Simulation summary

When Cs2GeClBr3 (space group Immm) is calculated with PET-OMAD-S (machine-learned potential), the formation energy is -1.47 eV per atom.
We ran HSE on SiGe7 (space group P-4m2) (remark: doubtful: it includes the strain energy of another functional's geometry) and found that its formation energy is 0.01 eV per atom.